Simulation summary

r2SCAN + one-dimensional multiphonon theory with HSE06 coupling run on beta-Si3N4 in P63/m, vacancy of N next to a vacancy of Si, on the N site with 3 Si neighbours at a mean 1.73 Å, net spin 0 μB at charge -1 and 1 μB at charge -2, in a metastable form at charge -1 (remark: a lower electronic state was found; one charge is never the lowest (negative U); near or past the s-wave limit, so it only shows fast capture; such values missed their lab check badly, and real capture can be far faster) finished: direct multiphonon hole capture cross-section at 300 K, charge state -2 = 2.2e-14 cm²
r2SCAN + one-dimensional multiphonon theory with HSE06 coupling run on 4H-SiC, H–N defect pair (H_{i}–N_{i}), total magnetization (μB): 1 for q = +1, 0 for q = 0 (remark: other routes probably dominate; such values missed their lab check badly, and real capture can be far faster) finished: electron capture cross-section σn at 300 K via direct multiphonon emission, defect charge q = +1 before capture = 1.1e-23 cm²
r2SCAN + one-dimensional multiphonon theory with HSE06 coupling run on monoclinic HfO2 in P2_1/c, #14, Ru substituting for Hf, total magnetization (μB): 2 for q = 0, 1 for q = -1 (remark: the host also self-traps holes; from an extrapolated curve; other routes probably dominate; such values missed their lab check badly, and real capture can be far faster) finished: direct multiphonon hole capture cross-section at 300 K, charge state -1 = 3.2e-19 cm²
r2SCAN + one-dimensional multiphonon theory with HSE06 coupling run on Si, Mg on a lattice site, total magnetization (μB): 3 for q = +1, 2 for q = 0 (remark: the spin is unsure; one charge would lose its carrier to a band; such values missed their lab check badly, and real capture can be far faster) finished: direct multiphonon hole capture cross-section at 300 K, charge state 0 = 2e-15 cm²
r2SCAN + one-dimensional multiphonon theory with HSE06 coupling run on wurtzite GaN in P63mc, interstitial Mo, net spin 3 μB at charge +3 and 2 μB at charge +2 (remark: the repulsion is overstated; such values missed their lab check badly, and real capture can be far faster) finished: direct multiphonon hole capture cross-section at 300 K, charge state +2 = 3.2e-20 cm²